How well do first-principles methods describe FeTaTe4 (Pmn21)?

### Density
| source | value | notes |
|---|---|---|
| r²SCAN+rVV10 | 8.05 g/cm³ | calculated |
| expt. | 8.35 g/cm³ | β, single crystal, 295 K, crystal partly transformed by heating to 450 °C, poor refinement, single-crystal X-ray diffraction |